Simulation summary

Calculations on FeCo in Fd-3m with r²SCAN yield a net moment of 2.3 μB/atom. Experimentally, FeCo (ordered CsCl type, Pm-3m) has a saturation moment per atom of 2.5 μB (298 K, atomically ordered, approximate value).
With r²SCAN, we obtain for Zr3Pd2CuAl3 in P-62m a net moment of 0.0 μB/atom.